bare platinum(111) versus amorphous SiO2, OH coverage 4.1 nm⁻², initial uptake of tricarbonyl(trimethylenemethane)ruthenium after the inhibitor (dimethylamino)trimethylsilane (100 Pa; a layer with a one-molecule gap in each cell wherever it stays), precursor gas at 10 Pa; transition-state theory on r2SCAN+rVV10 (no better than guessing on published processes) (remark: this method missed its lab check on sticking probabilities; first steps on ideal surfaces, not a film's selectivity; one patch of a glass that a learned potential made; the limits are for a further step that takes 1 s or no time; the reference surface relaxed to a lower form; the slab has a lower form; this approach missed its lab check on selectivity; uptake on Pt(111) may be too high; uptake on SiO2 is rough); lower bound on the uptake rate on Pt(111) relative to that on SiO2 at 250 °C, as log10 15.7; upper limit of log10 of the uptake rate on Pt(111) over that on SiO2 at 250 °C 17.4